When Ba<sub>2</sub>Ir<sub>3</sub>RhGa<sub>10</sub> (Cm) is calculated with MACE-MPA-0 (machine-learned potential), the frequency of the highest optical mode at Γ in the computed cell is 308.2 cm⁻¹.
We ran MACE-MPA-0 (machine-learned potential) on SiGeC<sub>4</sub>N<sub>8</sub> (P-43m) and found that its frequency of the highest optical mode at Γ in the computed cell is 2315 cm⁻¹.
When K<sub>2</sub>CuBrCl<sub>6</sub> (I4/mmm) is calculated with DFT (PBEsol), the frequency of the highest optical mode at Γ in the computed cell is 370.7 cm⁻¹.
When FeRuAl6 (Pmn21) is calculated with SevenNet-0 (machine-learned potential), the frequency of the highest optical mode at Γ in the computed cell is 330.8 cm⁻¹ and the FeAl<sub>3</sub>–RuAl<sub>3</sub> mixing energy (P42/mnm endmembers as reference) is -24.84 meV/atom.
When Sr<sub>2</sub>Ag<sub>4</sub>TeS<sub>3</sub> (Amm2) is calculated with PET-MAD-S 1.6+D3(BJ) (machine-learned potential), the frequency of the highest optical mode at Γ in the computed cell is 277.0 cm⁻¹.
When Cs<sub>3</sub>RbGe<sub>2</sub>Cl<sub>6</sub>Br<sub>2</sub> (Amm2) is calculated with PET-OMAD-S (machine-learned potential), the frequency of the highest optical mode at Γ in the computed cell is 243.9 cm⁻¹.
When Tl<sub>2</sub>CSe<sub>2</sub>S (Cc) is calculated with PET-OMat-S (machine-learned potential) (remark: doubtful: it relaxed to a cell whose proportions differ from the given one's by over 8%), the frequency of the highest optical mode at Γ in the computed cell is 897.8 cm⁻¹.
When CaMg<sub>5</sub>AlIn (C2/c) is calculated with DFT (PBEsol), the frequency of the highest optical mode at Γ in the computed cell is 282.2 cm⁻¹.
We ran SevenNet-0 (machine-learned potential) on MoInO4 (P21/c) and found that its frequency of the highest optical mode at Γ in the computed cell is 634.3 cm⁻¹.
We ran SevenNet-l3i5 (machine-learned potential) on Y<sub>4</sub>In<sub>2</sub>O<sub>9</sub> (Cm) and found that its frequency of the highest optical mode at Γ in the computed cell is 594.7 cm⁻¹.
When Mg<sub>2</sub>SnGeO<sub>6</sub> (C2/m) is calculated with rigid-ion Morse (force field), the frequency of the highest optical mode at Γ in the computed cell is 828.0 cm⁻¹.
When Nb<sub>6</sub>CuAsP (P-6) is calculated with MACE-MPA-0 (machine-learned potential), the frequency of the highest optical mode at Γ in the computed cell is 278.6 cm⁻¹.
We ran hybrid DFT (HSE06) on Cu<sub>3</sub>IrIn<sub>8</sub> (Pm-3m) and found that its frequency of the highest optical mode at Γ in the computed cell is 171.8 cm⁻¹.
When HfZrV2C3N (P2/m) is calculated with DFT (PBEsol), the frequency of the highest optical mode at Γ in the computed cell is 696.1 cm⁻¹.
We ran HSEsol on BaCaRh6Ge4 (P6/mmm) and found that its frequency of the highest optical mode at Γ in the computed cell is 318.9 cm⁻¹.
When Ba<sub>2</sub>LaAcO<sub>4</sub>I<sub>2</sub> (Amm2) is calculated with optPBE-vdW, the frequency of the highest optical mode at Γ in the computed cell is 533.2 cm⁻¹ and the BaAcO<sub>2</sub>I–BaLaO<sub>2</sub>I mixing energy (I4mm endmembers as reference) is -0.814 meV/atom.